First-principles data

Within DFT-r2SCAN, ordered Ta₈Al₀.₅Ga₀.₅ in C2/m is found to have a shortest distance from Al to its first shell of neighbours of 2.837 Å and a longest distance from Al to its first shell of neighbours of 3.415 Å.
ordered KFeAl₀.₅Ga₀.₅H₆ in C2 was studied in DFT-r2SCAN, where its shortest distance from Al to its first shell of neighbours equals 1.789 Å and its longest distance from Al to its first shell of neighbours equals 1.793 Å.
Al1 Bi1 O3 in C2/m was studied in DFT-r2SCAN, where its shortest distance from Al to its first shell of neighbours equals 1.881 Å and its longest distance from Al to its first shell of neighbours equals 1.964 Å.
Al2 C1 Ce2 Ru2 in C2/m was studied in DFT-PBEsol, where its shortest distance from Al to its first shell of neighbours equals 2.459 Å and its longest distance from Al to its first shell of neighbours equals 2.750 Å.
Within DFT-r2SCAN, Al7 Co2 Mn2 in C2/m is found to have a shortest distance from Al to its first shell of neighbours of 2.404 Å and a longest distance from Al to its first shell of neighbours of 2.883 Å.
Within DFT-HSE06, Al2 Mg3 P4 in C2/c is found to have a shortest distance from Al to its first shell of neighbours of 2.356 Å and a longest distance from Al to its first shell of neighbours of 2.402 Å.
Within DFT-HSE06, Ga2Al2NP3 in Cm is found to have a shortest distance from Al to its first shell of neighbours of 1.939 Å and a longest distance from Al to its first shell of neighbours of 2.076 Å.
Within DFT-r2SCAN, Al3 Co1 Ti4 in Cm is found to have a shortest distance from Al to its first shell of neighbours of 2.542 Å and a longest distance from Al to its first shell of neighbours of 3.262 Å.
Within DFT-r2SCAN, Al2 Ba3 In4 in C2/m is found to have a shortest distance from Al to its first shell of neighbours of 2.808 Å and a longest distance from Al to its first shell of neighbours of 3.103 Å.
ordered In₀.₇₅Al₀.₂₅P₀.₇₅As₀.₂₅ in Cm was studied in DFT-r2SCAN, where its shortest distance from Al to its first shell of neighbours equals 2.377 Å and its longest distance from Al to its first shell of neighbours equals 2.459 Å.
Within DFT-HSE06, Al3GaO4 in C2 is found to have a shortest distance from Al to its first shell of neighbours of 1.851 Å and a longest distance from Al to its first shell of neighbours of 1.997 Å.
kyanite (Al₂SiO₅) (-1% biaxial strain in the (001) plane) was studied in DFT-r2SCAN (remark: doubtful: a label or description may not fit the structure that was computed), where its shortest distance from Al to its first shell of neighbours equals 1.825 Å, its longest distance from Al to its first shell of neighbours equals 1.981 Å and its strain normal to the (001) plane equals 0.578 %.